Simulation summary

| formula | space group | system | theory | remark | result |
|---|---|---|---|---|---|
| GaAl2B2P4N | Imm2 | - | GGA-PBEsol | - | formation energy referenced to the Imm2 phases of GaAl2B2N5 and GaAl2B2P5 132.6 meV/atom |
| orthorhombic-I HfO2 | Pbca | (010) surface, 15.0 Å film | r2SCAN+SOC | - | E_vac − E_VBM 7.40 eV |
| chalcopyrite CdSiAs2 | I-42d | Hf substituting for Cd, 1 in 10 | WC | - | total spin magnetic moment of the cell 1.926 Bohr magnetons; maximum local spin moment 0.634 Bohr magnetons |
| Co2Ag2Cu3 | C2/m | (100) surface, 8.5 Å film | EAM (force field) | - | specific surface energy 1.64 J m⁻² |
| Al4Ni2ScCa | Amm2, no. 38 | sodium substitutional on calcium, 1/4 substitution | r²SCAN | - | electronic density of states near the Fermi level (within about 0.4 eV) 0.454 states/eV per atom |
| (110) AlFe2Si surface | P4/mmm, no. 123 | film thickness 11.8 Å | r²SCAN | - | magnetic moment 0.35 Bohr magnetons per atom |
| Mo2STe3 | C2/m, no. 12 | two-dimensional (2D) nanosheet, 2L | HISS+SOC | - | electron affinity χ 3.66 eV |
| TcNiBr6 | P-31m, no. 162 | - | r2SCAN+rVV10 | doubtful: the run may have ended in a false, metastable or unconverged electronic or spin state | maximum local spin moment 1.478 Bohr magnetons |